Computed values

[TASK on r2SCAN geometries] GaSb (F-43m) with Ge on 1.56% of the Sb sites (2.7×10²⁰ cm⁻³), periodic array of neutral dopants, at the undoped r2SCAN+rVV10 lattice, no spin-orbit coupling (remark: not checked against measurements): number of free holes per dopant = 1
[LAK on r2SCAN+rVV10 geometries] P3̅m1 HfS2 with N at 6.2×10²⁰ cm⁻³ on 2.08% of S sites, bulk layered host at its undoped r2SCAN+rVV10 lattice constants, regularly spaced neutral dopants, without spin-orbit effects (remark: not checked against measurements): number of free holes per dopant = 1
[TASK on r2SCAN geometries] ZnSe (F-43m) with 6.25% of the Zn atoms replaced by Na (1.4×10²¹ cm⁻³), periodic neutral impurities, r2SCAN lattice of the undoped host, spin-orbit coupling neglected (remark: not checked against measurements): number of free holes per dopant = 1
[LAK on r2SCAN geometries] InAlP2 (P-4m2) with Cd on 3.12% of the Al sites (3.4×10²⁰ cm⁻³), ordered alloy, periodic array of neutral dopants, at the undoped r2SCAN lattice, no spin-orbit coupling (remark: not checked against measurements): number of free holes per dopant = 1
[r2SCAN on r2SCAN+rVV10 geometries] N-substituted 2H-MoS2 (P63/mmc, 2.08% of S replaced, N_N = 7.7×10²⁰ cm⁻³), bulk layered host at its undoped r2SCAN+rVV10 lattice constants, regularly spaced neutral dopants, without spin-orbit effects (remark: not checked against measurements; one dopant per cell can't show mixed charge states): number of free holes per dopant = 1
[LAK on r2SCAN geometries] CdTe:P (F-43m, N_P = 4.5×10²⁰ cm⁻³, 3.12% of Te sites), neutral dopant repeated periodically, cell clamped at the dopant-free r2SCAN+rVV10 lattice, SO coupling ignored (remark: not checked against measurements): number of free holes per dopant = 1
[LAK on r2SCAN geometries] Ge:V (Fd-3m, [V] = 3.4×10²⁰ cm⁻³, 0.781% of Ge sites), periodically doped with neutral impurities, r2SCAN cell parameters from before doping, excluding SOC, CB edge read at the L point (remark: not checked against measurements): number of free holes per dopant = 1
[TASK on r2SCAN+rVV10 geometries] 2H-MoS2 (P63/mmc) with As on 1.56% of the S sites (5.8×10²⁰ cm⁻³), bulk layered crystal, periodic array of neutral dopants, at the undoped r2SCAN+rVV10 lattice, no spin-orbit coupling (remark: not checked against measurements): number of free holes per dopant = 1